DFT results

According to r²SCAN+rVV10, orthorhombic AlPdMg (Pnma) has a shear elastic modulus of 33 GPa and a Young's modulus (Y) of 89 GPa.
According to DFT-r2SCAN, monoclinic Ni2Hf2Si3 (C2/m) has a shear elastic modulus of 72 GPa and a Young's modulus (Y) of 189 GPa.
According to r²SCAN+rVV10, tetragonal BeCu2SiTe4 (I-4) has a shear elastic modulus of 33 GPa and a Young's modulus (Y) of 84 GPa.
At the DFT-r2SCAN level, monoclinic HfTe4 (P21/m) shows a shear elastic modulus of 13 GPa and a Young's modulus (Y) of 30 GPa.
At the DFT-r2SCAN level, tetragonal Mo5W4 (I4/mmm) shows a shear elastic modulus of 142 GPa and a Young's modulus (Y) of 368 GPa.
According to DFT-r2SCAN, NiCd (Fd-3m) has a shear elastic modulus of 42 GPa and a Young's modulus (Y) of 110 GPa.
At the r²SCAN+rVV10 level, antiperovskite InLa3O shows a shear elastic modulus of 41 GPa and a Young's modulus (Y) of 104 GPa.
At the r²SCAN+rVV10 level, orthorhombic Ag2BaSiS4 (I222) shows a shear elastic modulus of 19 GPa and a Young's modulus (Y) of 51 GPa.
According to DFT-r2SCAN, tetragonal MnSrSbF (P4/nmm) has a shear elastic modulus of 29 GPa and a Young's modulus (Y) of 72 GPa.
At the DFT-r2SCAN level, monoclinic Sn5Co2La4 (C2/m) shows a shear elastic modulus of 33 GPa and a Young's modulus (Y) of 84 GPa.
At the DFT-r2SCAN level, monoclinic Cd2Li2O3 (C2/m) shows a shear elastic modulus of 40 GPa and a Young's modulus (Y) of 102 GPa.
At the DFT-r2SCAN level, rhombohedral MnCaO2 (R-3m) shows a shear elastic modulus of 61 GPa and a Young's modulus (Y) of 159 GPa.
At the DFT-r2SCAN level, anti-Ruddlesden-Popper Ca4Sb2O (I4/mmm) shows a shear elastic modulus of 37 GPa and a Young's modulus (Y) of 90 GPa.
At the DFT-r2SCAN level, cubic InZrCu2 (Fm-3m) shows a shear elastic modulus of 56 GPa and a Young's modulus (Y) of 147 GPa.
At the DFT-r2SCAN level, tetragonal Mo3Nb4Ti (P4/mmm) shows a shear elastic modulus of 33 GPa and a Young's modulus (Y) of 93 GPa.
At the DFT-r2SCAN level, orthorhombic CuZr3O (Cmcm) shows a shear elastic modulus of 69 GPa and a Young's modulus (Y) of 180 GPa.
According to DFT-r2SCAN, orthorhombic Hf3As2 (Pnma) has a shear elastic modulus of 73 GPa and a Young's modulus (Y) of 187 GPa.
According to DFT-r2SCAN, tetragonal ZnCu4Ni3 (P4mm) has a shear elastic modulus of 60 GPa and a Young's modulus (Y) of 162 GPa.
At the r²SCAN+D4 level, trigonal ordered GaSe0.5S0.5 (P-3m1) shows a shear elastic modulus of 21 GPa and a Young's modulus (Y) of 51 GPa.
According to r²SCAN+U, triclinic Mn6Sr12O23 (P-1) has a shear elastic modulus of 77 GPa and a Young's modulus (Y) of 191 GPa.
According to r²SCAN+rVV10, orthorhombic Tl2Li2GeTe4 (Ibam) has a shear elastic modulus of 9 GPa and a Young's modulus (Y) of 22 GPa.
According to DFT-r2SCAN, tetragonal InTi2 (I4/mmm) has a shear elastic modulus of 43 GPa and a Young's modulus (Y) of 114 GPa.
At the DFT-r2SCAN level, hexagonal Ir6DyB4 (P6/mmm) shows a shear elastic modulus of 131.1 GPa and a Young's modulus (Y) of 336 GPa.
At the DFT-r2SCAN level, MgInGaTe4 (I-4) shows a shear elastic modulus of 15 GPa and a Young's modulus (Y) of 39 GPa.